[PBEsol] Hg7S2Se2Te3 (C2/m): calculated band gap = 0.00 eV
[SCAN] Si2Se3 (R-3m), on the lattice of Ge2Se3: calculated band gap = 0.00 eV
[optB88-vdW] V2Fe (P-3m1, #164), in the unit cell of V2Ru: calculated band gap = 0.00 eV
[GW (G0W0 from r²SCAN)] Mg2Zn3S4Te (R3m), +1.5% biaxial strain in the (0001) plane, other dimensions held: calculated band gap = 1.72 eV
[r²SCANh] ordered RbAl0.5Ga0.5Si0.5Ge0.5 (Cm, #8): calculated band gap = 0.72 eV
[WC] Mg4ZnAl (I422, #97): calculated band gap = 0.00 eV
[HSEsol] KInCl3 (R3, #146), biaxially strained by +1% in the (0001) plane, cell otherwise fixed: calculated band gap = 3.06 eV
[PBEsol] Ag3NbS2TeSe (Cm, #8), (001) plane strained biaxially by -1%: calculated band gap = 1.28 eV
[r²SCAN+SOC] NbV5Sn2 (P-4m2, #115): calculated band gap = 0.00 eV
[r²SCAN+rVV10] Zn2GeO4 (Imma), on the lattice of Zn2ZrO4: calculated band gap = 1.39 eV; vs experimental value: unstrained Zn2GeO4 (R-3): band gap = 4.68 eV
[LDA] Sr2MgTeO6 (C2/m): calculated band gap = 2.63 eV
[HSE06] Ba2TiSnO6 (Fm-3m): calculated band gap = 4.48 eV
[LDA] Sc2Hf2O7 (C2/m, #12): calculated band gap = 4.36 eV
[HISS] ordered Na0.5Li0.5Se (P-6m2, #187) (remark: doubtful): calculated band gap = 0.95 eV
[GW (G0W0 from r²SCAN)] Hf2GeN4 (P-3m1, #164): calculated band gap = 1.30 eV
[PBEsol] LiCa2AgBr6 (R3, #146), ε_[1-100] = +1.5%, uniaxial: calculated band gap = 3.15 eV
[HISS] Ca4PSbBr2 (P2/m): calculated band gap = 1.81 eV
[HSE06] Ta4AuC2P (P-6m2, #187): calculated band gap = 0.00 eV
[HSE06] Li3NbO4 (C2/m, #12): calculated band gap = 4.04 eV
[vdW-DF-cx] ordered Sr0.5Ca0.5S0.5Se0.5 (R3m, #160): calculated band gap = 2.19 eV
[r²SCAN+D4] AsSCl (P21/m, #11): calculated band gap = 1.36 eV
[WC] Co2In3 (P-3m1, #164): calculated band gap = 0.00 eV
[MS-PBEl] HfPdAgSn (F-43m): calculated band gap = 0.00 eV
[LDA] Hf3N4 (C2/m), -0.75% biaxial strain in the (001) plane: calculated band gap = 0.80 eV; vs experimental value: unstrained Hf3N4 (cubic (c-Hf3N4), I-43d): band gap = 1.8 eV